Computed values

We ran HSE06 on r²SCAN geometries on Nb_Si at the Si core of the 30° Shockley partial dislocation in silicon carbide in F-43m (Burgers vector 1/6⟨112⟩, line along ⟨110⟩, glide plane (111), core structure: glide set, with its core atoms paired along the line, one defect per 12.3 Å of line) (remark: the same calculation in r2SCAN missed its lab check in Si) and found that its segregation energy to the dislocation for charge state +1, sign chosen so that positive means attraction is 0.71 eV.
We ran HSE06 on r²SCAN geometries on interstitial Li at the P core of the 30° Shockley partial in InP in F-43m (Burgers vector 1/6⟨112⟩, line along ⟨110⟩, glide plane (111), core structure: glide set, with its core atoms paired along the line, one defect per 16.7 Å of line) (remark: the same calculation in r2SCAN missed its lab check in Si; includes the potential of a charged line, which depends on the cell) and found that its defect–dislocation binding energy at E_F = E_V + 0.55 eV, positive for attraction is -0.05 eV and its defect–dislocation binding energy at E_F = E_V + 1.29 eV, positive for attraction is 0.87 eV.
We ran dielectric-dependent r²SCAN hybrid on r²SCAN geometries on Be on Ga's site at the threading edge (a-type) dislocation in GaN in P63mc (Burgers vector 1/3⟨11-20⟩, line along [0001], glide plane (1-100), core structure: 8 ring, one defect per 10.4 Å of line) (remark: the same calculation in r2SCAN missed its lab check in Si) and found that its segregation energy to the dislocation for charge state -1, sign chosen so that positive means attraction is 1.91 eV.
When Hf on an interstitial site at the 90° Lomer dislocation in silicon in Fd-3m (Burgers vector 1/2⟨110⟩, line along ⟨110⟩, glide plane (001), core structure: 5/7 ring, one defect per 15.4 Å of line) is calculated with r²SCAN (remark: this method missed its lab check; may be much too strong, as the cell's other dislocations add to the shear; the crystal between the cell's cores is strongly sheared), the defect–dislocation binding energy at E_F = E_V + 0.21 eV, positive for attraction is 1.47 eV and the defect–dislocation binding energy at E_F = E_V + 0.54 eV, positive for attraction is 1.80 eV.
When Au_Ga substitutional defect in the Ga core of a 60° full dislocation in gallium(III) arsenide in F-43m (Burgers vector 1/2⟨110⟩, line along ⟨110⟩, glide plane (111), core structure: glide set, with a 5/7 ring and a single period, one defect per 16.0 Å of line) is calculated with HSE06 on r²SCAN geometries (remark: the same calculation in r2SCAN missed its lab check in Si; includes the potential of a charged line, which depends on the cell), the binding energy to the dislocation (positive = attractive) for a mid-gap Fermi level, charge state -2 at the core and -1 in the bulk is 1.58 eV and the segregation energy to the dislocation for charge state -2, sign chosen so that positive means attraction is 1.60 eV.
When interstitial Cu at the As core of the 30° Shockley partial in AlAs in F-43m (Burgers vector 1/6⟨112⟩, line along ⟨110⟩, glide plane (111), core structure: glide set, with its core atoms paired along the line, one defect per 16.1 Å of line) is calculated with r²SCAN (remark: this method missed its lab check in Si; includes the potential of a charged line, which depends on the cell), the binding energy to the dislocation (positive = attractive) for a mid-gap Fermi level, charge state -1 at the core and +1 in the bulk is 1.34 eV, the segregation energy to the dislocation for charge state +1, sign chosen so that positive means attraction is -0.01 eV and the segregation energy to the dislocation for charge state -1, sign chosen so that positive means attraction is 3.12 eV.
We ran r²SCAN on Si_P substitutional defect in the P core of a 60° full dislocation in gallium(III) phosphide in F-43m (Burgers vector 1/2⟨110⟩, line along ⟨110⟩, glide plane (111), core structure: glide set, with a 5/7 ring and a single period, one defect per 15.4 Å of line) (remark: this method missed its lab check in Si; includes the potential of a charged line, which depends on the cell) and found that its binding energy to the dislocation (positive = attractive) for a mid-gap Fermi level, charge state +1 at the core and -1 in the bulk is 0.80 eV and its segregation energy to the dislocation for charge state -1, sign chosen so that positive means attraction is 0.34 eV.